Calculated properties

[DD-PBE0 on HSE06 geometries] α-Al2O3 in R-3c, Tc on Al's site, charge +1, spin 3/2, about C3 symmetry: total spin-up minus spin-down population of the Al atoms = 0.04 electrons, total spin-up minus spin-down population of the O atoms = 0.54 electrons, total spin-up minus spin-down population of the Tc atoms = 2.41 electrons